At the TM level, TiCo2Al2 (I4/mmm) shows a density of states within about 0.4 eV of the Fermi level of 0.894 states/eV per atom, a spin polarisation near the Fermi level of -30.70 % and a largest spin moment on one atom of 1.400 μB.
According to OFR2, WNb$_{3}$HfC$_{5}$ (No. 160) has a density of states within about 0.4 eV of the Fermi level of 0.334 states/eV per atom.
At the optB88-vdW level, Sn$_\text{Zn}^{0}$ in ZnSnBaSb$_{2}$ (No. 9) (30 atoms/cell) shows a density of states within about 0.4 eV of the Fermi level of 0.251 states/eV per atom.
At the HISS level, VTi$_{2}$C$_{3}$ (No. 139) shows a density of states within about 0.4 eV of the Fermi level of 0.242 states/eV per atom.
At the r2SCAN level, a neutral Cu-on-Si antisite in TiCuGeSi (P4/nmm) (32-atom cell) shows a density of states within about 0.4 eV of the Fermi level of 0.458 states/eV per atom.
At the r2SCAN level, AgPd$_{4}$ (No. 166) shows a density of states within about 0.4 eV of the Fermi level of 1.361 states/eV per atom.
According to r²SCAN-L, In$_{4}$Cu$_{3}$Ni$_{5}$ (No. 10) has a density of states within about 0.4 eV of the Fermi level of 0.515 states/eV per atom.
According to r2SCAN, Pd substituting for Rh in IrRhNi2 (I-4m2) (1 in 9) has a density of states within about 0.4 eV of the Fermi level of 1.311 states/eV per atom.
At the PBEsol level, Fe substituting for Ta in Hf2TaS4Se2 (P3m1) (1 in 4) shows a density of states within about 0.4 eV of the Fermi level of 0.234 states/eV per atom.
At the LDA level, Zn$_\text{Ni}$ (next to 4 Al and 8 Ni) in Al$_{3}$Ni$_{5}$ (No. 65) (1 out of 20) shows a density of states within about 0.4 eV of the Fermi level of 0.480 states/eV per atom.
At the PBEsol level, Ni$_{7}$Pt$_{5}$ (No. 12) shows a density of states within about 0.4 eV of the Fermi level of 1.482 states/eV per atom, a spin polarisation near the Fermi level of -46.07 %, a shear modulus (Hill average) of 96.00 GPa, a Young's modulus (Hill average) of 255.0 GPa, a largest spin moment on one atom of 0.791 μB and a Poisson's ratio (Hill average) of 0.328.
According to BEEF-vdW, As$_\text{S}$ (4-fold site) in Co$_{2}$BaS$_{3}$ (No. 63) (1 out of 12) (remark: doubtful: the result may owe much to the strain of another method's geometry) has a density of states within about 0.4 eV of the Fermi level of 0.714 states/eV per atom, a spin polarisation near the Fermi level of 4.63 %, a net spin moment of the cell of 8.391 μB and a largest spin moment on one atom of 0.909 μB.
According to r2SCAN, Ni$_\text{Pd}$ in Pd$_{3}$Ba$_{4}$ (No. 220) (1 out of 12) has a density of states within about 0.4 eV of the Fermi level of 0.571 states/eV per atom.
At the HSE12 level, a neutral Fe vacancy in FeIr2 (P21/m) (24-atom cell) shows a density of states within about 0.4 eV of the Fermi level of 0.508 states/eV per atom, a spin polarisation near the Fermi level of -1.48 %, a net spin moment of the cell of 1.571 μB and a largest spin moment on one atom of 3.626 μB.
At the r2SCAN level, Fe$_{3}$As (No. 223) shows a density of states within about 0.4 eV of the Fermi level of 0.554 states/eV per atom, a spin polarisation near the Fermi level of -32.59 % and a largest spin moment on one atom of 2.774 μB.
According to r2SCAN, Nb$_{2}$Ti$_{5}$C$_{6}$N (No. 1) has a density of states within about 0.4 eV of the Fermi level of 0.273 states/eV per atom.